When Ir on Ga's site in beta-Ga2O3 (C2/m) (charge +2, spin 1, on the Ga site with 6 O at a mean 2.00 Å, about Cs symmetry, nucleus: Ir with 6 O at 1.91 to 2.01 Å, part of the defect and with the most spin) is calculated with PBEsol on HSE06 geometries (remark: transition-metal guests' couplings missed their lab check; much of the isotropic part may be the PAW potential's error; the PAW potential made test molecules' isotropic parts too large; the orbital term is left out, and may be large; the isotropic part lacks core polarization), the ¹⁹³Ir isotropic hyperfine coupling constant A_iso is -46.5 MHz.